Computed values

gas-phase reaction AlF3(NCMe) → AlF3 + MeCN, NCMe: acetonitrile
functional: a collision-limit estimate on CCSD(T)//PBE0-D3(BJ)
remark: not checked against measurements
log10 of an upper bound on the high-pressure rate constant in s⁻¹ at 200 °C: 3.1
log10 of an upper bound on the high-pressure rate constant in s⁻¹ at 300 °C: 5.6
log10 of an upper bound on the high-pressure rate constant in s⁻¹ at 400 °C: 7.3